Computed values

Bi2PtNi in No. 164 by DFT-r2SCAN → lattice parameter a 4.279 Å, lattice parameter c 5.332 Å, ρ 13.19 g/cm3, average nearest-neighbor distance 2.719 Å, separation of the closest pair of atoms 2.666 Å
Sr4SeSI4 in No. 12 by GLLB-SC (remark: doubtful) → electron effective mass m* 0.59 m_e
Ag3NaS2 in No. 227, point defect Ag_Na[0], 24-atom cell by evGW@r²SCAN → theoretical largest eigenvalue gap in the neighborhood of the Fermi level 0.942 eV, theoretical occupied-unoccupied gap 0.942 eV
ZnBaSe2(101) in No. 84, 12.8 Å film by DFT (LDA) → ionization potential (IP) 5.20 eV
Al5Zn2Sr in No. 71, point defect Tl_Al (7-fold site), 1 in 20 by TM → N(E) within ~0.4 eV of E_F 0.296 states/eV per atom
Ca2MgPd2 in Immm by DFT-PBEsol → N(E) within ~0.2 eV of E_F 0.423 states/eV per atom
Zn3BeS4(100) in No. 121, 7.8 Å film by r²SCAN+rVV10 → ionization potential (IP) 6.56 eV
MoV5 in No. 12 by DFT-PBEsol → volume per atom 13.3 A^3/atom
Zn5PtY6(010) in No. 65, 14.9 Å film by HSE12s (remark: doubtful: it includes the strain energy of another functional's geometry) → specific surface energy 1.15 J/m²
rutile-type WO2(101), 4.7 Å film by DFT-r2SCAN (remark: doubtful: the cells may differ in a second way, such as a distortion that only some of them made, so their differences needn't come from the stated change) → specific surface energy 1.33 J/m²
B24AuSi7 in P1, far pair by DFT-PBEsol (remark: doubtful: the cell isn't fully relaxed) → defect–defect interaction energy (negative if attractive) -0.672 eV
Ta3WC3 in R3m, neutral Ta vacancy (site 2 of 3), 28-atom cell by DFT (LDA) → N(E) within ~0.4 eV of E_F 0.387 states/eV per atom